1. pristine monoclinic HfO$_{2}$(001), surface Hf atom (bonded to 6 O; 1.1 Å below the surface's top heavy atom; one of 4 alike): PBEsol ΔSCF on r²SCAN+rVV10 geometries (remark: its lab check passed, but had no case like this; the surface is metastable, as it has a lower form; its calibration, in a metal, may not carry over; less sure for a transition metal in a compound) Hf 4f7/2 ionization potential (IP, relative to vacuum, aligned to one experimental line) 21.64 eV